With r2SCAN+rVV10, we obtain for C<sub>12</sub>H<sub>10</sub>N<sub>4</sub>O<sub>3</sub> in P-1, No. 2 a hole mass (at 5° from [1−11]) of 3.4 m_e and a hole mass (at 14° from a) of 4.4 m_e.
With r2SCAN+rVV10, we obtain for C<sub>2</sub>H<sub>8</sub>Cl<sub>6</sub>CuNZr in P2<sub>1</sub>/c, No. 14 a hole mass (along b) of 19 m_e and a hole mass (at 6° from a) of 19 m_e.
Calculations on KTlIn<sub>2</sub>Te<sub>4</sub> in I422, No. 97 with r2SCAN+rVV10 yield a hole mass (in the ab plane) of 0.67 m_e and a hole mass (along c) of 1.6 m_e.
Calculations on K<sub>2</sub>CdUS<sub>4</sub> in P2/m, No. 10 with r2SCAN+rVV10 yield a hole mass (along b) of 0.72 m_e and a hole mass (at 5° from [101]) of 37 m_e.
Calculations on BrF<sub>3</sub> in Cmc2<sub>1</sub>, No. 36 with r2SCAN+rVV10 yield a hole mass (along c) of 1.6 m_e, a hole mass (along a) of 2.1 m_e and a hole mass (along b) of 2.2 m_e.
With r2SCAN+rVV10, we obtain for KAuCl4 in P21/c a hole mass (at 2° from c) of 2.1 m_e, a hole mass (along b) of 5.5 m_e and a hole mass (at 2° from the normal to the bc plane) of 21 m_e.
With r2SCAN+rVV10, we obtain for RnF<sub>4</sub> in P2<sub>1</sub>/c, No. 14 a hole mass (at 2° from c) of 1.4 m_e, a hole mass (along b) of 2.2 m_e and a hole mass (at 2° from the normal to the bc plane) of 37 m_e.
With r2SCAN+U, we obtain for Na4NiPd3O8 in C2/m a hole mass (at 26° from the normal to the ab plane) of 1.3 m_e and a hole mass (along b) of 4.1 m_e.